First-principles data

compound, space group, system, functional, remark, static dielectric constant, expt.
monoclinic Lu2S2O6ClF, "Pm, monoclinic", -, r²SCAN, -, 7.2, -
cubic K2HfTeO6, "Fm-3m, cubic", -2.4% uniaxial deformation along [001], PBEsol, -, 17.5, -
monoclinic magnesium molybdate, "P21/c, monoclinic", -, PBEsol, -, 3.2, "MgMoO4 (C2/m): static permittivity 7.07 (ceramic, microwave frequency)"
rhombohedral CsAg2RhF6, "R-3, rhombohedral", -, r²SCAN, -, 6.4, -
rhombohedral LiAgPb2I6, "R3, rhombohedral", at p = 6 GPa, PBEsol, -, 14.7, -
monoclinic Zn3SSeTe, "Cm, monoclinic", shear strain of +3.38% between the [001] and [010] directions, r2SCAN+D3(BJ)-ATM, -, 9.7, -
monoclinic Zn3AsI3, "Pm, monoclinic", -, r²SCAN, -, 9.1, -
rhombohedral In2Al5P3As4, "R3m, rhombohedral", -4.5% uniaxial deformation along [0001], r²SCAN, -, 10.6, -
AgAlTe2, I-42d, -1.6% uniaxial strain along [110], PBEsol, doubtful, 10.9, -
chalcopyrite zinc germanium diphosphide, "I-42d, tetragonal", "biaxial ε∥ = -0.5%, (110) plane", PBEsol, doubtful, 13.7, "unstrained ZnGeP2 (chalcopyrite, I-42d): static permittivity 11.48"
trigonal Fr6Te2SeS, "P3, trigonal", -, r²SCAN, -, 7.9, -
cubic lithium hexafluorotantalate, "Fm-3m, cubic", constrained to the LiVF6 lattice, PBEsol, -, 5.2, -
orthorhombic Rb2K3AgO2Te, "Pmm2, orthorhombic", "+3% biaxial strain parallel to (100), zero out-of-plane strain", PBEsol, -, 9.2, -
tetragonal KNaOsO4, "I-4, tetragonal", -, PBEsol, -, 5.2, -
cubic AgInC4N4, "P-43m, cubic", -, r²SCAN, -, 3.4, -
Sc2ZnSnO6, R3, +2% uniaxial strain along [0001], r²SCAN, -, 17.6, -
titanium(IV) oxide(B), -, +0.5% uniaxial deformation along [001], r²SCAN, -, 29.6, "unstrained TiO2 (rutile, P42/mnm): static permittivity 96 (293 K, 1 kHz to 100 MHz)"
monoclinic GeInF5, "C2/c, monoclinic", -, r²SCAN, -, 10.8, -
rock salt barium monotelluride, "Fm-3m, cubic", -, r²SCAN, -, 11.7, -
cubic AgMgRhH6, "F-43m, cubic", -, r²SCAN, -, 18.9, -
rhombohedral Ba3Sc4O9, "R-3, rhombohedral", "biaxial ε∥ = +1.5%, (11-20) plane", r²SCAN, -, 30.8, -
HfTiRuPtSb2, Cc, +0.8% uniaxial strain along [010], r²SCAN, doubtful, 25.2, -
B2AsP, P-4m2, 3 + 3 superlattice, PBEsol, doubtful, 9.7, -
MgZnIn4O8, F-43m, -, PBEsol, -, 10.5, -